DFT results

1. trigonal MgCdSSe (space group P3m1): r2SCAN low-frequency dielectric constant 7.8
2. rhombohedral Na$_{2}$SrPbI$_{6}$ (space group R3): PBEsol low-frequency dielectric constant 9.2
3. Ga2O3 (space group Ia-3), at 6 GPa: r2SCAN low-frequency dielectric constant 11.5 [measured: Ga2O3 (C2/m) at ambient pressure: static permittivity 10 (approximate)]
4. alpha-Bi$_{2}$O$_{3}$ (space group P2$_{1}$/c), (001)-plane biaxial strain: +0.8%: r2SCAN low-frequency dielectric constant 31.5 [measured: unstrained Bi2O3 (P21/c): static permittivity 18.2 (298 K, at 2 MHz)]